[r2SCAN] Y2PdSi3 (P6/mmm), (0001) surface: surface energy = 1.76 J/m2
[r2SCAN] hexagonal HfMoSi(101̄0) slab (P6̄2m): surface energy = 2.49 J/m2
[r2SCAN] cubic NbRu₂Be(311) slab (Fm3̄m): surface energy = 2.76 J/m2
[r2SCAN] alpha-quartz-type beryllium fluoride(112̄0) slab: surface energy = 0.89 J/m2
[r2SCAN] orthorhombic ScMgAl(131) slab (Cmmm): surface energy = 1.12 J/m2
[r2SCAN] cubic Ti₃Zn(211) slab (Pm3̄m): surface energy = 2.20 J/m2
[r2SCAN] YRu2Ge2 (I4/mmm), (001) surface: surface energy = 1.28 J/m2
[r2SCAN] Sc4Ag2ZnSn2 (P-3m1), (0001) surface: surface energy = 0.93 J/m2
[r2SCAN] ThTc2 (P63/mmc), (10-10) surface: surface energy = 1.91 J/m2
[r2SCAN] YB2C2 (P4/mbm), (111) surface: surface energy = 1.77 J/m2
[r2SCAN] trigonal MgPd₂Al₂(101̄0) slab (P3̄m1): surface energy = 1.23 J/m2
[r2SCAN] trigonal ScMgIn(101̄0) slab (P3m1): surface energy = 1.08 J/m2
[r2SCAN] NiAs-type RhBi (P63/mmc), (10-11) surface: surface energy = 0.78 J/m2
[r2SCAN] ZrCrSi (Pnma), (102) surface: surface energy = 2.17 J/m2
[r2SCAN] monoclinic strontium orthotitanate (Sr₂TiO₄) (P2₁/c), (011) surface: surface energy = 0.84 J/m2
[r2SCAN] tetragonal ScZr₂Sb(101) slab (P4₂/mmc): surface energy = 1.23 J/m2
[r2SCAN] orthorhombic NbOs₂Ir(110) slab (Cmcm): surface energy = 2.94 J/m2
[r2SCAN] ZrRh (Cmcm), (111) surface: surface energy = 1.69 J/m2
[r2SCAN] cubic Ti₂ReNi(111) slab (Fm3̄m), different surface termination: surface energy = 2.59 J/m2
[r2SCAN] trigonal Nd₂TeS₂(011̄1) slab (P3̄m1): surface energy = 0.47 J/m2
[r2SCAN] orthorhombic YWC₂(102) slab (Pnma): surface energy = 1.92 J/m2
[r2SCAN+rVV10] YGaI6 (R3), (0001) surface: surface energy = 0.10 J/m2
[r2SCAN] orthorhombic YMoC₂(101) slab (Pnma): surface energy = 1.64 J/m2
[r2SCAN] cubic YMgPt₂(110) slab (Fm3̄m): surface energy = 1.10 J/m2
[r2SCAN] δ-Pd₂Al₃(112̄0) slab: surface energy = 1.50 J/m2
[r2SCAN] hexagonal LaMgGa(112̄1) slab (P6̄2m): surface energy = 0.98 J/m2
[r2SCAN] trigonal Ta₃GaC₂(101̄3) slab (P3̄m1): surface energy = 1.86 J/m2
[r2SCAN] β1-NiZn(110) slab, spin-restricted: surface energy = 1.89 J/m2
[r2SCAN] Nb3Au2 (I4/mmm), (001) surface: surface energy = 1.62 J/m2
[r2SCAN] beta-brass (CuZn) (Pm3̄m), (211) surface (remark: perhaps lowered by a distortion): surface energy = 1.37 J/m2
[r2SCAN] cubic YZrRh₂(211) slab (Fm3̄m): surface energy = 1.47 J/m2
[r2SCAN] B2 PdAl(110) slab: surface energy = 1.33 J/m2